r2SCAN meta-GGA run on CaAg2V4O12 [P4/nbm] finished: mean electron mass = 6.70 electron masses
r2SCAN meta-GGA run on K2LiGa3F12 [R-3m] finished: mean electron mass = 0.59 electron masses
r2SCAN+rVV10 run on C4H12Cl4FeP [P63mc] finished: mean electron mass = 24.00 electron masses
r2SCAN+rVV10 run on Cs8In2O7 [P21/c] finished: mean electron mass = 0.39 electron masses
r2SCAN meta-GGA run on KBiP4O12 [P21/c] finished: mean electron mass = 2.90 electron masses
r2SCAN meta-GGA run on Ag5SbS4Br2 [Amm2] finished: mean electron mass = 0.25 electron masses
r2SCAN meta-GGA run on CaPaAsO2 [I4mm] finished: mean electron mass = 0.54 electron masses
r2SCAN meta-GGA run on Mg3MoH6 [R-3] finished: mean electron mass = 0.88 electron masses
r2SCAN+rVV10 run on NpHIBr [R3m] finished: mean electron mass = 15.00 electron masses
r2SCAN meta-GGA run on Ca2Mg2As2O [I4/mmm] finished: mean electron mass = 0.25 electron masses
r2SCAN meta-GGA run on BiMgVO5 [P21/c] finished: mean electron mass = 4.80 electron masses
r2SCAN meta-GGA run on MgCr2V2S8 [Imm2] finished: mean electron mass = 3.50 electron masses
r2SCAN+rVV10 run on AlTe [C2/m] finished: mean electron mass = 0.61 electron masses
r2SCAN meta-GGA run on Mg3CrH8 [P212121] finished: mean electron mass = 3.30 electron masses
r2SCAN+rVV10 run on K2CdGeTe4 [I-42m] finished: mean electron mass = 0.33 electron masses
r2SCAN meta-GGA run on Dy2CF2 [P-3m1] finished: mean electron mass = 0.54 electron masses